| Crystal | Symmetry | System | Functional | Remark | Result |
|---|---|---|---|---|---|
| clean diamond(100)-(2×1) surface with symmetric dimers | - | N atom (in C8H23HfN4; bonded to 2 C and Hf; N-C 1.45 to 1.46 Å, N-Hf 2.07 Å; one of 2 alike) of reacted Hf(NMe2)4 (split into C8H23HfN4 (on C) and H (on C)), at a coverage of 0.99/nm² | r2SCAN ΔSCF on r2SCAN+rVV10 geometries | not checked against measurements; other products may be lower | N 1s core-electron binding energy shift (ΔCEBE) relative to N coordinated by 2 C and one Hf in the free TDMAH molecule -0.25 eV; initial-state term of ΔE_B(N 1s), referenced to N coordinated to 2 C and Hf in the free Hf(NMe₂)₄ molecule 1.08 eV; N 1s BE shift, final-state part (ref. N bonded to 2 C and Hf in TDMAH gas) -1.33 eV |
| initially adsorbate-free TiN(100) slab with O added at an areal density of 8.4 nm⁻² | - | recoil ejection of TiO4 from the surface, Ti at z_top − 0.25 Å (z_top = highest atom), TiO₄ kicked as one unit along the outward normal with its shared ligands, bonded to the surface via 1 Ti-N and 4 O-Ti, A = 0.71 nm², T = 0 K, 29.64 eV recoil, single trajectory | r2SCAN molecular dynamics | - | attractive force drawing TiO₄ back to the surface after 7.59 fs 15.82 eV/Å; attractive force drawing TiO₄ back to the surface after 16.56 fs 12.25 eV/Å; attractive force drawing TiO₄ back to the surface after 26.88 fs 10.23 eV/Å; attractive force drawing TiO₄ back to the surface after 39.61 fs 8.17 eV/Å; attractive force drawing TiO₄ back to the surface after 58.99 fs 2.89 eV/Å; attractive force drawing TiO₄ back to the surface after 81.07 fs 3.66 eV/Å |
| cubic yttrium oxide | Ia3̄ | Sn dopant on an Y site, Y site in a shell of 6 O, mean radius 2.28 Å, charge states -2 and -3 with net moments of 1 μB and 0 μB respectively | HSE06 | one charge is never the lowest (negative U); the host also self-traps holes; such energies were too low in their lab check | photon energy of vertical emission on hole capture at charge -3, if radiative 4.41 eV |
| otherwise adsorbate-free GaSb(110) surface | - | reaction C2H5* + H* → C2H6(g) (recombinative desorption) at two top atoms that face each other across a trough (Ga-C2H5 and Sb-H), A = 1.58 nm² per surface cell | ωB97M-V//r2SCAN+rVV10 | not checked against measurements | E_rxn to fully separated products -0.68 eV; energy change of reaction up to the adsorbed products -0.99 eV; energy of desorption of the gaseous product 0.31 eV |
| bond-switch-generated a-SiO₂ of normal density | - | reaction Si-O + HBr → Si-Br + H-O of one molecule with one Si-O bond, single site chosen for a low-energy product: bond length 1.63 Å, Si under attack with 4 O neighbors, departing O with 2 Si neighbors and a bond angle of 133° | transition-state theory on r2SCAN+rVV10 | not checked against measurements; the glass is a bond-switching model; may be several orders of magnitude too high; rough, as the saddle's unstable mode wasn't resolved; no tunnelling or back reaction | base-10 logarithm of the unimolecular rate constant in s⁻¹ for reaction of the pre-reactive complex at 25 °C -7.4; log10 per-bond rate (s⁻¹, equilibrated with 1 bar of gas, 25 °C) -7.5 |
| pristine GaN (101̄0) facet | - | C atom (bonded to 2 H, C and S) of intact adsorbed EtSH, at a coverage of 1.01/nm² | r2SCAN on r2SCAN+rVV10 geometries | at best metastable, as a reacted form is lower | C Bader charge (ground state) -0.02 e; Bader charge on core-ionised C, counting the hole's positive charge -1.06 e; Bader electron gain ΔN of the adsorbate in response to core ionization (overestimates the transferred charge) 0.24 |
| Ga-doped Zn₂SnO₄ (P₄₁₂₂), 6.25% Ga_Zn, 1.5×10²¹ cm⁻³ | - | neutral dopants periodically arranged on sites of symmetry 2 with 6-fold oxygen coordination, undoped lattice constants from r2SCAN, SOC omitted | r²SCAN | not checked against measurements; another form is close in energy, and other methods may prefer it | band velocity at the Fermi surface normalized to the undoped band's (corrected for the dopant array's band folding) 1; Bloch spectral weight of the unfolded band at the Fermi level E_F 99 %; proportion of the band's wavefunction weight on Ga sites at E = E_F 1.8 %; wavefunction weight of the undoped band on the replaced atom at k_F 1.1 % |
| In-Ga-Zn oxide (amorphous, 3:2:1 metal atomic ratio) | - | O atom (bonded to 3 In; 3.33 Å from the defect) at interstitial H (charge -1; as a hydroxyl; nearest metals Ga at 2.5 Å, In at 2.7 Å, In at 2.9 Å, In at 2.9 Å and In at 3.0 Å) | r²SCAN | such values missed their lab check; a learned potential made the glass; it may ionize in a larger cell; metals trap two of the electrons, and in HSE06 such forms are almost never as stable as charge +1; includes a lasting rearrangement of the glass | NQCC C_Q for ¹⁷O 5.48 MHz; asymmetry parameter η of the electric field gradient tensor 0.53 |
| gas-phase dissociation NbCl4(OSiMe3) → NbCl4 + OSiMe3 | - | - | ωB97M-V//ωB97X-D3(BJ) | not checked against measurements | bond dissociation energy D_0 3.96 eV |
| Si(100)-(2×1):H,NH₂ (one of each per dimer, NH₂ at the same end of every dimer in a row) | - | band of the wag of NH2 bonded to Hf and Si (mixed with the C-C stretch of CH3 bonded to C; N-C stretch of CH2 bonded to C and N; one mode per cell) at the reacting site after the step N-H* + Hf(NEtMe)4 → N-Hf(NEtMe)3* + HNEtMe, in-plane cell area of 1.2 nm² | r2SCAN+rVV10 | the product may have lower forms | contribution of the assigned motion to the band 23 % |
| In-Ga-Zn oxide (amorphous, 1:3:2 metal atomic ratio) | - | O atom (bonded to 1 Ga and 2 Zn at 1.85 to 1.95 Å), defect-free quenched configuration #8 | LAK on r2SCAN geometries | such values missed their lab check; a learned potential made the glass | NQCC C_Q for ¹⁷O 4.11 MHz |
| reaction Al(CH3CH(CH2)CH3)(MeCp)* → Al(CH3CH(CH2)CH3)* + (MeCp)* on Al/Sc-terminated Al3Sc(111) | - | - | RPBE//rev-vdW-DF2 | this method puts whole depositions too far uphill | energy change of the surface reaction, each species adsorbed on its own -0.91 eV |